According to PBEsol, Li$_4$NCl (#166) (ε$_{biax}$ = -1% in the (0001) plane) has a calculated band gap of 1.66 eV.
In experiments on ZnO (P63mc), the band gap is 3.37 eV (wurtzite, bulk). According to BLYP, zinc oxide (ZnO) has a calculated band gap of 0.80 eV.